* Co6 O11 Sr1 (space group P6_3/mmc), T/K = 300: r2SCAN+U a-axis lattice thermal conductivity 14 W m⁻¹ K⁻¹, b-axis lattice thermal conductivity 14 W m⁻¹ K⁻¹, lattice thermal conductivity along the c axis 9.9 W m⁻¹ K⁻¹
* BaAl2As2 (space group P21/c), holes: HSE06+SOC Seebeck coefficient at 900 K and a carrier concentration of 1e+18 cm⁻³ 681 uV/K, Seebeck coefficient at 900 K and a carrier concentration of 1e+19 cm⁻³ 484 uV/K, Seebeck coefficient at 900 K and a carrier concentration of 1e+20 cm⁻³ 288 uV/K, Seebeck coefficient at 900 K and a carrier concentration of 1e+21 cm⁻³ 111 uV/K
* F6 Mg1 Rh1 (space group P312): DFT-HSE06 ε_inf 2.63, index of refraction 1.62, optical anisotropy Δn 0.022, below-gap reflectance 0.056, electronic contribution to the polarizability 7.80 Å³ per formula unit
* CuMgMn3O8 (space group Cm): r2SCAN+U and HSE06 highest thickness-shear piezoelectric coupling K² 1.1 %, maximum effective transverse piezoelectric coefficient e_31,f 0.37 C/m², max. energy harvesting FoM 2.1 GPa
* Ca2 Ir3 V1 (space group P6_3/mmc): DFT-r2SCAN resistivity temperature coefficient α at 300 K 0.36 % per K, electrical resistivity at 77 K 5.8 μΩ-cm, resistivity of a 8 nm nanowire along the most favorable of the three axes at 300 K 34 μΩ-cm, current-weighted electron mean free path at 300 K 5.9 nm, Drude scattering time τ at 300 K 9.7 fs, electronic contribution to the thermal conductivity at 300 K (Wiedemann–Franz law) 21 W m⁻¹ K⁻¹
* OsTe2 (space group Pa-3): DFT-r2SCAN Os RMS displacement per axis at 0 K 0.026 Å, Te RMS displacement per axis at 0 K 0.030 Å
* cubic zinc thioindate (space group Fd-3m): DFT-r2SCAN highest LO frequency of the IR-active modes 335 cm^-1
* C1 Pb1 Ti2 (space group P6_3/mmc): DFT-r2SCAN vibrational Helmholtz free energy at 50 K 53 meV atom⁻¹, vibrational Helmholtz free energy at 100 K 50 meV atom⁻¹, vibrational Helmholtz free energy at 200 K 37 meV atom⁻¹, vibrational Helmholtz free energy at 298 K 16 meV atom⁻¹, vibrational Helmholtz free energy at 600 K -89 meV atom⁻¹, vibrational Helmholtz free energy at 1000 K -285 meV atom⁻¹